DFT results

- Rh2Sc6O (space group P21/c): r2SCAN DOS at E_F 0.72 per eV per atom
- ThAs2 (space group P4/nmm): r2SCAN DOS at E_F 0.30 per eV per atom
- In2Pd8Se (space group Immm): r2SCAN DOS at E_F 0.42 per eV per atom
- InMg3La4 (space group R-3m): r2SCAN DOS at E_F 1.14 per eV per atom
- La2Al3Si4 (space group Cmce): r2SCAN DOS at E_F 0.31 per eV per atom
- Al3Hf2 (space group P4/m): r2SCAN DOS at E_F 0.47 per eV per atom
- ZnIrY2 (space group Amm2): r2SCAN DOS at E_F 0.67 per eV per atom
- Pd5MnP (space group P4/mmm): r2SCAN DOS at E_F 0.25 per eV per atom